First-principles data

At the PBEsol level, GaTaO$_4$ (gallium tantalate) (Cmmm) shows a K$_0$ of 206 GPa.